According to PBE, the (100) surface of PdNiGe [P4/nmm] (d_slab = 3.6 Å) has a mean distance to the nearest neighbour of 2.446 Å, a distance between the film's outermost nuclei of 2.034 Å and a shortest distance between two atoms of 2.405 Å. According to PBE+D3(BJ), an atomically thin sheet of CuSnO2 [P4mm] (number of layers: 1) (remark: doubtful) has a work function of 5.17 eV. At the PET-MAD-S 1.6 (machine-learned potential) level, the (100) surface of ordered CdS0.5Se0.5 [Pmn2_1] (d_slab = 6.3 Å) shows a surface energy of 0.40 J/m². According to PBE+D3, an atomically thin sheet of matlockite-type BiOI (number of layers: 1) has a calculated smallest direct gap of 2.075 eV. As measured, bulk BiOI (P4/nmm) has a smallest direct gap of 1.94 eV (298 K, optical absorption).